Formula  Symmetry  Method  Mean local plus induced spin moment per Fe atom [Bohr magnetons]
iron(III) tellurate  P4$_{2}$/mnm, No. 136  DFT (r2SCAN)  4.84